Calculated properties

splitting of adsorbed MoO₂Br into adsorbed MoO₂ and one bromine adatom on the silicon-terminated (10-11) plane of hexagonal MoSi₂
functional: harmonic transition-state theory on rev-vdW-DF2
remark: this method missed its lab check on barriers; the surface itself rearranges
log10 of the reverse rate constant in s⁻¹ at 300 °C, per site at unit coverages: 6.8

N₂(ads) → 2 N(ads) on Mo(110) with 10.7 preadsorbed O atoms per nm², simulation cell of 1.12 nm² in the surface plane
functional: harmonic transition-state theory on rev-vdW-DF2
remark: this method missed its lab check on clean surfaces' barriers; the layer rearranges into a higher form than its reference, and a lower one may exist; the layer has a lower arrangement that the search missed; the barrier may be far too high, as the path may not begin at the reactant's lowest pose
log10 of the reverse rate constant in s⁻¹ at 300 °C, per site at unit coverages: -19.2

reaction Ti(C6H6)2* → Ti(C6H6)* + C6H6* on Si-terminated C54-TiSi2(111) precovered with 17.6 Si per nm², simulation cell of 1.82 nm² in the surface plane
functional: harmonic transition-state theory on r2SCAN+rVV10//rev-vdW-DF2
remark: the same calculation in rev-vdW-DF2 missed its lab check on clean surfaces' barriers; the surface itself rearranges; the layer rearranges into a lower form than its reference; an adsorbed state may be short-lived; the layer is metastable; DFT didn't follow the whole path
log10 of the reverse rate constant in s⁻¹ at 300 °C, per site at unit coverages: -3.8

surface reaction Ru(PF₂)₂(PF₃)₂_ads → Ru(PF₂)₂(PF₃)_ads + PF₃_ads over Ru(0001)
functional: harmonic transition-state theory on r2SCAN+rVV10//rev-vdW-DF2
remark: the same calculation in rev-vdW-DF2 missed its lab check on barriers; a ligand is bound by another atom than usual
log10 of the reverse rate constant in s⁻¹ at 300 °C, per site at unit coverages: 2.7